Formula, Space group, Case, Method, Remark, Result
Br in place of one Co atom 1.9 Å below the ferromagnetic Co(0001) surface, -, -, r²SCAN+rVV10 on rescaled rev-vdW-DF2 geometries, the same calculation in rev-vdW-DF2 missed its lab check on pure metals, "formation energy of substitutional Br on the Co site, with μ_Br from gas-phase HBr − ½ H₂ and μ_Co from ferromagnetic bulk Co 3.66 eV; ΔE_seg (this site minus the equivalent site at 4.0 Å depth) 0.24 eV"
sinoite (Si₂N₂O), -, "Zn substituting for Si, charge 0, spin 1, about C1 symmetry, nucleus: O with 2 Si at 1.61 to 1.63 Å, 2.66 Å from the atom with the most spin", HSE06, -, p-projected spin magnetization within the atom's PAW sphere 0.019 electrons
pristine α-Al₂O₃(0001), -, "ordered monolayer of the carboxylic acid C11H5F17O2 (R-COOH → RCOO* + H*, R = 1H,1H,2H,2H-perfluorodecyl, H* on a surface anion), 3.41 molecules per nm², 2 per cell", rev-vdW-DF2, this kind of calculation missed its lab check; such changes were mostly too negative; includes a rearrangement of the surface, coating-induced vacuum level shift without band bending 0.63 eV
CuAu-type BiNa, -, r2SCAN structure, PBEsol, "without dispersion, so weakly bound layers or chains may lie too far apart; the lattice has imaginary phonons at 295 K in one or more functionals", "(ρ₀λ)_a, constant mean free path 9.67 ×10⁻¹⁶ Ω m²; c-axis ρ₀λ figure of merit in the constant-mean-free-path approximation 32.8 ×10⁻¹⁶ Ω m²; ρ·λ (constant-MFP model, with ρ taken as 3/Tr σ) 12.6 ×10⁻¹⁶ Ω m²"
the gas-phase dissociative ionization e⁻ + Ga(OEt)2 → Ga(OEt)⁺ + OEt + 2 e⁻, -, -, B2GP-PLYP-D3(BJ)//ωB97X-D3(BJ), not checked against measurements; a structure keeps a stray imaginary mode, minimum energy thermochemically required for the reaction at 0 K 10.54 eV
amorphous In-Ga-Zn oxide (In:Ga:Zn = 3:2:1), -, "O atom (bonded to 2 In, 1 Ga and 1 Zn at 2.00 to 2.35 Å), defect-free, quenched sample 2", LAK on r²SCAN geometries, such values missed their lab check; a learned potential made the glass, ¹⁷O QCC (C_Q) 3.72 MHz
HCO on Cl/Rh(111) at an Cl precoverage of 6.0 atoms/nm², -, 1.01 nm² cell, RPBE//rev-vdW-DF2, the same calculation in rev-vdW-DF2 missed its lab check on clean surfaces, formation energy w.r.t. CH₄(g) + H₂O(g) + H₂(g) 2.29 eV
AlH(CH₃)I* dissociation to AlHI* + CH₃* on Al₃Ta(110)-Al, -, -, harmonic transition-state theory on RPBE//rev-vdW-DF2, the saddle has no imaginary mode on a rigid slab, "log10 kf(200 °C) in s⁻¹ 3.2; log10 kf(300 °C) in s⁻¹ 4.7; log10 kf(400 °C) in s⁻¹ 5.8; log₁₀(k_−1/s⁻¹), reverse step, per site with θ = 1 for each reacting adsorbate, T = 300 °C 9.1; log10 γ at 300 °C, γ = reaction probability per gas-surface collision -1.4"
bond scission of adsorbed WO₂Cl that gives WO₂* and Cl* on tungsten (110), -, -, rev-vdW-DF2, this method puts whole depositions too far uphill, "reaction energy E_rxn, non-interacting separate adsorbates -0.53 eV"
SnS-type GeSe monolayer, -, "at +2% biaxial strain, relaxed from a polar start", r2SCAN, not checked against measurements, VBM relative to the vacuum level above -5.279 eV; conduction band edge with respect to the vacuum level above the slab -3.292 eV
tetragonal polymorph of HfO₂ (P42/nmc) with tin replacing 3.12% of the host cations, -, "stress-free, one quasi-random Hf31SnO64 cell", HSE06, not checked against measurements, calculated bandgap energy (counting any defect levels) 6.0 eV
aqueous oxidation of the Si-H bond of Si(SiH3)3-H (a cluster model of silicon) by H2O2 with HCl, -, "3 further explicit waters, etchant at 1 mol/L, its parts already together, one-step oxidation", ωB97M-V/SMD//B3LYP-D4, "this method missed its lab check; probably too high, as this functional overestimates saddles with a long O-O bond", gas-phase electronic component of the free-energy barrier at 25 °C 58.5 kJ mol⁻¹; implicit solvation term in ΔG‡ (25 °C) 36.1 kJ mol⁻¹; ΔZPE term of the free-energy barrier ΔG‡ at 25 °C -6.4 kJ mol⁻¹; thermal contribution to the activation enthalpy (excluding zero-point energy) at 25 °C 3.0 kJ mol⁻¹; entropic barrier −TΔS‡ at 25 °C 47.9 kJ mol⁻¹
HCOOH on the 2×1 reconstructed Si(100) surface terminated by one Cl per dimer atom, -, "coverage 0.85 per nm², intact", r²SCAN+rVV10, "at best metastable, as a reacted form is lower in r2SCAN+rVV10", minimum nonbonded H(ads)···Cl(surf) distance 2.73 Å; maximum adsorption-induced O–H bond length change 0.003 Å; maximum adsorption-induced C–O bond length change -0.003 Å; maximum adsorption-induced C–H bond length change 0.001 Å
the gas-phase ion-pair formation e⁻ + InH2F → InH2⁺ + F⁻ + e⁻, -, -, B2GP-PLYP-D3(BJ)//ωB97X-D3(BJ), not checked against measurements, minimum energy thermochemically required for the reaction at 0 K 8.37 eV
the Σ11 (332)[1-10] symmetric tilt grain boundary in CsCl-type NiAl, -, -, PBEsol, not checked against measurements, specific grain boundary energy 0.822 J/m^2
Mo2N, I41/amd, "free-standing 0.43 nm thick (100) film, 2 atomic layers", r2SCAN, this method missed its lab check on elements' work functions, WF 4.06 eV
the gas-phase dissociative ionization e⁻ + SiH3Me → SiH2Me + H⁺ + 2 e⁻, -, -, ωB97M-V//ωB97X-D3(BJ), not checked against measurements, minimum energy thermochemically required for the reaction at 0 K 17.42 eV
2×1-reconstructed clean Ge(001) surface at +1.5% biaxial in-plane strain, -, "reaction SiHCl3(g) → SiHCl2* + Cl* (dissociative adsorption; the two halves go to facing atoms of two dimer rows) at whichever two nearby dimer atoms give the lowest path (bare Ge and bare Ge), 2.64 nm² cell", r²SCAN+rVV10, not checked against measurements, "adsorption energy before reaction (negative if bound) -0.49 eV; reaction energy relative to the separated reactants -1.28 eV; energy of the product at the best site found, relative to the separated reactants -1.64 eV"
the reaction Ni(acac)* + O* → Ni(CH3C(O)CHC(CH2)O)* + OH* on Ni(111), -, acac: acetylacetonate, RPBE//rev-vdW-DF2, "the barrier may be too low, as DFT didn't follow the whole path", ΔE‡ from the separately adsorbed reactants 1.56 eV
the gas-phase dissociative ionization e⁻ + Te(OMe)2 → Te(OMe) + OCH3⁺ (rearranged) + 2 e⁻, -, -, r²SCAN-D4//ωB97X-D3(BJ), not checked against measurements, minimum energy thermochemically required for the reaction at 0 K 9.60 eV
substitutional rhodium on an zirconium site in a-Ni₅₀Zr₅₀, -, mean over sites, r2SCAN, not checked against measurements; a learned potential made the glass; only 1 site gave a value; sites were chosen for an easy hop of the host's atom, E_bind to an adjacent Zr vacancy (> 0 for attraction) -0.24 eV; barrier to jump into a neighbouring Zr vacancy 0.68 eV
otherwise H-passivated Si(001)-2×1 surface, -, "reaction SiHCl3(g) → SiHCl2* + Cl* (dissociative adsorption) at the two atoms of one dimer (bare Ge and bare Ge), 2.36 nm² cell", transition-state theory on ωB97M-V//r²SCAN+rVV10, r2SCAN+rVV10 missed its lab check on barriers, "log10 of the reaction rate per free site in s⁻¹ from the gas at 1 Torr and 400 °C 0.9; log10 of the reaction rate per free site in s⁻¹ from the gas at 1 Torr and 600 °C 1.0; log10 of the reaction rate per free site in s⁻¹ from the gas at 1 Torr and 800 °C 1.1; log10 of the reaction rate per free site in s⁻¹ from the gas at 1 Torr and 1000 °C 1.2; base-10 logarithm of the rate constant (s⁻¹) at 400 °C, with the adsorbed state as the initial state 8.3; base-10 logarithm of the rate constant (s⁻¹) at 600 °C, with the adsorbed state as the initial state 9.1"
free pair of neutral oxygen and cadmium atoms, -, "lowest electronic state found, classical scattering by the repulsive part of the potential, Cd striking O at rest, by laboratory energy", scalar-relativistic r²SCAN, not checked against measurements, Sn(E = 803 eV) 500 eV Å²; Sn(E = 2408 eV) 889 eV Å²; Sn(E = 8026 eV) 1500 eV Å²; Sn(E = 24079 eV) 2060 eV Å²
an isolated pair of neutral Xe and Hf atoms, -, "lowest electronic state found, relative to the separate atoms", scalar-relativistic r²SCAN, "not checked against measurements; lacks spin-orbit coupling, which matters here", pair interaction energy at an interatomic distance of 3.25 Å 0.116 eV; pair interaction energy at an interatomic distance of 3.5 Å 0.061 eV
zinc-blende InP, -, "interstitial F, charge -1, no free-carrier scattering, 1e20 defects/cm³", PBEsol (partly with r²SCAN force constants) + T-matrix and Boltzmann transport, the same calculation in r2SCAN missed its lab check on dopants that give free carriers; the defect's scattering is probably a little low, mean defect-induced phonon scattering rate at 0.5 THz 0.046 ns⁻¹; mean defect-induced phonon scattering rate at 1 THz 1.2 ns⁻¹; mean defect-induced phonon scattering rate at 1.5 THz 15 ns⁻¹; mean defect-induced phonon scattering rate at 2 THz 28 ns⁻¹; mean defect-induced phonon scattering rate at 3 THz 22 ns⁻¹
"gaseous MgC17H33NO3, the monomer of Mg2(thd)2(dmamp)2", -, "from the crystal with space group P-1, 1 formula unit per primitive cell", rev-vdW-DF2, -, dipole moment 4.81 D
GaBr₃⁻ formation by DEA to GaBr₃·THF with loss of THF in the gas phase, -, thf: tetrahydrofuran, PBE0-D3(BJ)//ωB97X-D3(BJ), not checked against measurements, minimum energy thermochemically required for the reaction at 0 K -0.97 eV
ligand dissociation step on Cu(111) (SiHOC(CF₃)(CHC(CF₃)(O))* → hfac* + SiH*), -, hfac: hexafluoroacetylacetonate, harmonic transition-state theory on r²SCAN+rVV10//rev-vdW-DF2, the same calculation in rev-vdW-DF2 missed its lab check on barriers, "log10 kf(200 °C) in s⁻¹ 5.7; log10 kf(300 °C) in s⁻¹ 7.1; log10 kf(400 °C) in s⁻¹ 8.1; log₁₀(k_−1/s⁻¹), reverse step, per site with θ = 1 for each reacting adsorbate, T = 300 °C 10.2"
B-Ta2O5, C2/c, "La on Ta's site, with the pure elements as reservoirs", r²SCAN with HSE06 band edges, not converged with the cell's size; not checked against measurements, formation energy with the Fermi level at midgap 2.29 eV; equilibrium charge state for a mid-gap Fermi level -2 e
the gas-phase reaction MnBr3 → MnBr2 + Br, -, -, a collision-limit estimate on CCSD(T)//PBE0-D3(BJ), not checked against measurements; a large T1 diagnostic, log10 of the upper-bound first-order rate constant (s⁻¹) in the high-pressure limit at 200 °C 3.7; log10 of the upper-bound first-order rate constant (s⁻¹) in the high-pressure limit at 300 °C 5.7; log10 of the upper-bound first-order rate constant (s⁻¹) in the high-pressure limit at 400 °C 7.1
monoclinic HfO₂, "P2₁/c, monoclinic", "Au substituting for Hf, in its lowest form at each charge", DD-r²SCAN, not checked against measurements, "transition level ε(+/-) measured from the VBM 1.78 eV; pressure coefficient of the (+1/-1) transition level relative to the valence band maximum 13 meV/GPa; pressure coefficient of the (+1/-1) transition level relative to the conduction band, as depth below the CBM -6 meV/GPa"
O-enriched TiN(001)/monoclinic ZrO₂(010)/TiN(001) heterostructure (O excess of 5.5 nm⁻²), -, O atom (bonded to 3 Ti at 1.88 to 2.05 Å; bonded to the added Ti; 1.8 Å into the monoclinic ZrO2(010) from the electrode's outer plane) at Ti on Zr's site (3.0 Å into the monoclinic ZrO2(010) from the electrode's outer plane) in a stack, PBEsol ΔSCF on r²SCAN geometries, atoms' shifts narrowly missed their lab check; one small model of the interface; the oxide's binding energies are probably too high, "O 1s BE (vs. EF, calibrated to one measured line) 530.04 eV"